First-principles data

Formula	Space group	Method	Remark	Conduction-band effective mass [m0]
monoclinic Tl3OCl	C2/m	r²SCAN+rVV10	-	0.35
tetragonal CsCdP	P4/nmm	HSE06	-	0.27
orthorhombic KTlAgTaSe4	I222	PBEsol	-	0.78
trigonal ordered Mg0.25Zn0.75Se0.75Te0.25	P3m1	MS1	-	0.14
trigonal SrNbSbO6	P312	r2SCAN	-	0.71
Cs2HgPo2	C2/m	PBEsol+D3	-	0.25
rhombohedral Sc6GaN7	R-3	EV93	-	0.31
rhombohedral ordered GeS0.25Se0.5Te0.25	R3m	r2SCAN	-	0.25
NaAg2AlF6	R-3	r²SCAN+rVV10	-	0.51
tetragonal KCl2F	P4/mmm	LDA	-	0.45
rhombohedral MgSiS3	R-3	rVV10	-	0.51
rhombohedral ScZn3InO6	R3m	PBEsol+U	-	0.25
tetragonal ordered Cs0.5Na0.5MgAs	P4mm	r²SCAN+D4	-	0.18
Rb2NaInI4	P2/m	r2SCAN	-	0.55
orthorhombic Cd2InPN4	Pmn21	r2SCAN	-	0.19
rhombohedral Ca2TlIO6	R3	r2SCAN	doubtful	1.02
Na3Li3TePo2	Imm2	TASK	-	0.26
rhombohedral Ca2LaTaO6	R-3	PBEsol	-	0.76
tetragonal HfGeO4	I-4m2	revTPSS	-	0.49
LaSbO4	C2/c	TM	-	0.42
rhombohedral La2PdZnO6	R-3	PBEsol	-	1.81
trigonal RbPtO6I	P312	TASK	doubtful	1.94
monoclinic YNbO4	P2/c	MS-B86bl	-	2.00
rhombohedral BeMg3TeS3	R3m	r2SCAN	-	0.37